formula; case; functional; remark; result
polar orthorhombic (Pca21) HfO2 with Al on 3.12% of the cation sites, Y on 3.12% of the cation sites and compensating vacancies on 1.56% of the O sites; stress-free, one quasi-random Hf30AlYO63 cell, uniform polarization reversal through the tetragonal structure; HSE06 on r2SCAN+rVV10 geometries; the tetragonal structure is distorted; calculated VBM–CBM gap (at the transition state) 5.9 eV
monolayer GaSe-type AlSe on a polar monolayer of CuInP2Se6; √3×√3 on 1×1 cells, rotated by 30°, the polar layer strained to fit, the polar layer's dipole towards GaSe-type AlSe, which lies on its side with the Cu; HSE06 on r2SCAN+rVV10 geometries; not checked against measurements; calculated VBM–CBM gap 2.0 eV
wurtzite GaN with Mg on 8.33% of the cation sites and Si on 8.33% of the cation sites; (0001) film at +2% biaxial strain, one quasi-random Ga40Mg4Si4N48 cell, uniform polarization reversal through the layered hexagonal structure; HSE06 on r2SCAN+rVV10 geometries; -; calculated VBM–CBM gap (at the transition state) 2.9 eV
Sr/Ge co-doped zinc-blende GaN (12.5% Sr and 12.5% Ge, as fractions of cation sites); relaxed lattice parameters and positions (zero stress), one Ga₃₆Sr₆Ge₆N₄₈ SQS, no configurational averaging; HSE06 on r2SCAN+rVV10 geometries; this method missed its lab check; calculated VBM–CBM gap (counting any defect levels) 1.9 eV
Ga/P co-doped tetragonal Hf₀.₅Zr₀.₅O₂ (P42/nmc) with 3.12% Ga and 3.12% P on the cation sites; relaxed lattice parameters and positions (zero stress), one Hf₁₅Zr₁₅GaPO₆₄ SQS, no configurational averaging; r2SCAN+rVV10; not checked against measurements; calculated VBM–CBM gap (counting any defect levels) 4.8 eV
tetragonal P42/nmc HfO₂ with Eu substituting 12.5% of the cation sites and charge-compensating vacancies on 3.12% of the O sites; relaxed lattice parameters and positions (zero stress), one Hf₂₈Eu₄O₆₂ SQS, no configurational averaging; HSE06 on r2SCAN+rVV10 geometries; "not checked against measurements; the tetragonal cell is distorted, and is tetragonal only on average; 4f levels left out"; calculated VBM–CBM gap (counting any defect levels) 5.9 eV
perovskite SrTiO3 with 1 Nd for Sr and 1 Al for Ti in 8 formula units; one quasi-random cell, stress-free, space group P1; DD-PBE0 on r2SCAN+rVV10 geometries; "not checked against measurements; 4f levels left out"; calculated VBM–CBM gap 3.5 eV
layered hexagonal (held flat) Zn0.67Mg0.33O with Ce on 2.08% of the cation sites and compensating vacancies on 2.08% of the cation sites; stress-free, one quasi-random Zn30Mg16CeO48 cell; r2SCAN; the same calculation in HSE06 missed its lab check; calculated VBM–CBM gap (counting any defect levels) 1.3 eV
perovskite SrHfO₃:In,F (1 In_Hf + 1 F_O per 8 f.u.); most stable configuration found, fully relaxed cell, P1 symmetry; HSE06 on r2SCAN+rVV10 geometries; not checked against measurements; calculated VBM–CBM gap 5.6 eV
Pca2₁ ZrO₂ with 6.25% La on cation sites, compensated by vacancies on 1.56% of O sites; (001) film, ε_xx = ε_yy = +2%, single SQS cell (Zr₃₀La₂O₆₃); r2SCAN; not checked against measurements; calculated VBM–CBM gap (counting any defect levels) 3.8 eV
Pca2₁ Hf₀.₅Zr₀.₅O₂ with 6.25% Al on cation sites, compensated by vacancies on 1.56% of O sites; (001) film, +1% biaxial strain, Hf₁₅Zr₁₅Al₂O₆₃ SQS cell, homogeneous polarization switching with polar and spacer layers interchanged; HSE06 on r2SCAN+rVV10 geometries; -; calculated VBM–CBM gap (at the transition state) 5.1 eV
polar Pca2₁ phase of Hf₀.₅Zr₀.₅O₂ with 12.5 cat.% Ti; (111) film with ε_xx = ε_yy = -2% in the film plane, one Hf₁₄Zr₁₄Ti₄O₆₄ SQS supercell, homogeneous reversal via space group Pbcm, O atoms traversing the cation planes; HSE06 on r2SCAN+rVV10 geometries; -; calculated VBM–CBM gap (at the transition state) 4.7 eV
polar orthorhombic (Pca21) HfO2 with La on 6.25% of the cation sites and Nb on 6.25% of the cation sites; (001) film at +2% biaxial strain, one quasi-random Hf28La2Nb2O64 cell, uniform polarization reversal with oxygen crossing the cation planes, through Pbcm; HSE06 on r2SCAN+rVV10 geometries; -; calculated VBM–CBM gap (at the transition state) 4.4 eV
antipolar o-phase of Hf₀.₅Zr₀.₅O₂ with space group P 2_1/b 2_1/c 2_1/a (Pbca); ε_xx = ε_yy = +3% referred to the polar phase's (011) plane, this phase's own lowest-energy orientation, one SQS realization, Hf₁₆Zr₁₆O₆₄; r2SCAN; not checked against measurements; calculated VBM–CBM gap 4.3 eV
polar orthorhombic (Pca21) ZrO2 with Mg on 3.12% of the cation sites, compensating vacancies on 1.56% of the O sites and uncompensated vacancies on 3.12% of the O sites; stress-free, one quasi-random Zr31MgO61 cell, uniform polarization reversal through the tetragonal structure; HSE06 on r2SCAN+rVV10 geometries; -; calculated VBM–CBM gap (at the transition state) 2.2 eV
rock-salt MgO with 1 Zr on Mg sites and 1 Mg vacancy in a 16-formula-unit supercell; lowest-energy arrangement identified, zero stress, space group I4/mmm; PBEsol; not checked against measurements; calculated VBM–CBM gap 4.5 eV
layered hexagonal (held flat) AlN with Ca on 16.7% of the cation sites and Si on 16.7% of the cation sites; clamped to the wurtzite phase's (0001) plane at 0% biaxial strain, one quasi-random Al32Ca8Si8N48 cell; r2SCAN; the same calculation in HSE06 missed its lab check; calculated VBM–CBM gap (counting any defect levels) 3.0 eV
polar Pca2₁ phase of ZrO₂ with 6.25 cat.% Ce; (111) film with ε_xx = ε_yy = +1% in the film plane, one Zr₃₀Ce₂O₆₄ SQS supercell, homogeneous reversal via space group Pbcm, O atoms traversing the cation planes; HSE06 on r2SCAN+rVV10 geometries; -; calculated VBM–CBM gap (at the transition state) 3.9 eV
bilayer of GaSe-type GaInSe2 (Se-Ga-In-Se from the bottom) on ZrSe2 in AbC BccB stacking; stacking notation starts at the bottom, capitals mark anions, common in-plane lattice imposed on the layers; optB86b-vdW; not checked against measurements; calculated VBM–CBM gap 0.5 eV
Pca2₁ Hf₀.₅Zr₀.₅O₂ with 3.12% Ba on cation sites, compensated by vacancies on 1.56% of O sites; (001) film under +3% biaxial strain, one quasirandom Zr₁₆Hf₁₅BaO₆₃ supercell, lowest of the unconstrained polarization-reversal paths found, 32 f.u. reversed; HSE06 on r2SCAN+rVV10 geometries; -; calculated VBM–CBM gap (at the transition state) 5.2 eV
layered hexagonal phase of AlN containing beryllium at 8.33% and silicon at 8.33% of the cation sites, constrained to stay flat; relaxed lattice parameters and positions (zero stress), one Al₄₀Be₄Si₄N₄₈ SQS, no configurational averaging; PBEsol; the same calculation in HSE06 missed its lab check; calculated VBM–CBM gap (counting any defect levels) 3.0 eV
Sc/V co-substituted Pca2₁ ZrO₂ (Sc on 9.38% of cation sites, V on 9.38% of cation sites); relaxed lattice parameters and positions (zero stress), one Zr₂₆Sc₃V₃O₆₄ SQS, no configurational averaging; HSE06 on r2SCAN+rVV10 geometries; not checked against measurements; calculated VBM–CBM gap (counting any defect levels) 3.2 eV
wurtzite GaN with Mg on 8.33% of the cation sites and Hf on 8.33% of the cation sites; (0001) film at +2% biaxial strain, one quasi-random Ga40Mg4Hf4N48 cell, lowest unconstrained path found for polarization reversal in 48 formula units; HSE06 on r2SCAN+rVV10 geometries; -; calculated VBM–CBM gap (at the transition state) 2.7 eV
layered hexagonal phase of GaN containing zinc at 25% and tin at 25% of the cation sites, constrained to stay flat; relaxed lattice parameters and positions (zero stress), one Ga₂₄Zn₁₂Sn₁₂N₄₈ SQS, no configurational averaging; PBEsol; the same calculation in HSE06 missed its lab check; calculated VBM–CBM gap (counting any defect levels) 0.0 eV
Be/Si co-substituted wurtzite GaN with cation-site fractions of 4.17% Be and 4.17% Si; σ = 0, Ga₄₄Be₂Si₂N₄₈ SQS (one configuration), lowest path found for P reversal of 48 f.u., no constraint on the path; HSE06 on r2SCAN+rVV10 geometries; -; calculated VBM–CBM gap (at the transition state) 3.3 eV
Sc/Mo co-substituted Pca2₁ HfO₂ (Sc on 6.25% of cation sites, Mo on 3.12% of cation sites); relaxed lattice parameters and positions (zero stress), one Hf₂₉Sc₂MoO₆₄ SQS, no configurational averaging; HSE06 on r2SCAN+rVV10 geometries; not checked against measurements; calculated VBM–CBM gap (counting any defect levels) 3.1 eV
polar orthorhombic (Pca2_1) Hf₀.₅Zr₀.₅O₂, La on 6.25% of cation sites, compensating O vacancies on 1.56% of O sites, uncompensated O vacancies on 3.12% of O sites; relaxed lattice parameters and positions (zero stress), one Hf₁₅Zr₁₅La₂O₆₁ SQS, no configurational averaging; HSE06 on r2SCAN+rVV10 geometries; not checked against measurements; calculated VBM–CBM gap (counting any defect levels) 1.1 eV
polar orthorhombic (Pca21) Hf0.25Zr0.75O2 with Sc on 6.25% of the cation sites and compensating vacancies on 1.56% of the O sites; stress-free, one quasi-random Zr23Hf7Sc2O63 cell, uniform polarization reversal with oxygen crossing the cation planes, through Pbcm; HSE06 on r2SCAN+rVV10 geometries; -; calculated VBM–CBM gap (at the transition state) 4.9 eV
sphalerite-structure ZnO:Co (4.17 at.% of cations); relaxed lattice parameters and positions (zero stress), one Zn₄₆Co₂O₄₈ SQS, no configurational averaging; HSE06 on r2SCAN+rVV10 geometries; "this method missed its lab check; a structure has almost no gap, so the k-mesh may be too coarse"; calculated VBM–CBM gap (counting any defect levels) 1.9 eV
PtSe₂-supported SnSSe layer (S-Sn-Se bottom to top) in AbC BcA registry; stacking notation starts at the bottom, capitals mark anions, common in-plane lattice imposed on the layers; HSE06 on r2SCAN+rVV10 geometries; not checked against measurements; calculated VBM–CBM gap 1.0 eV
Pca2₁ HfO₂ with 6.25% Gd on cation sites, compensated by vacancies on 1.56% of O sites; (111) film with ε_xx = ε_yy = -1% in the film plane, one Hf₃₀Gd₂O₆₃ SQS supercell, homogeneous reversal via space group Pbcm, O atoms traversing the cation planes; HSE06 on r2SCAN+rVV10 geometries; 4f levels left out; calculated VBM–CBM gap (at the transition state) 4.9 eV
BaTiO₃–BaZrO₃ perovskite superlattice with (111) orientation; 3 and 1 cation planes in turn, stress-free, space group Cm; DD-PBE0 on r2SCAN+rVV10 geometries; "not checked against measurements; functionals give different space groups"; calculated VBM–CBM gap 3.8 eV